ZnBe2Se3 [P3m1] by r²SCAN+rVV10 -> formation energy -0.87 eV/atom